Computed values

LDA (VWN) gives Mg3HgTeSe3 [R3m, no. 160] (remark: doubtful: it includes the strain energy of another functional's geometry) a Mg3HgTe4–Mg3HgSe4 mixing energy (P-43m endmembers as reference) of 11.82 meV/atom.
MS2 predicts that Mg3HgTe3Se [R3m, no. 160] (remark: doubtful: it includes the strain energy of another functional's geometry) has a Mg3HgTe4–Mg3HgSe4 mixing energy (P-43m endmembers as reference) of 9.265 meV/atom.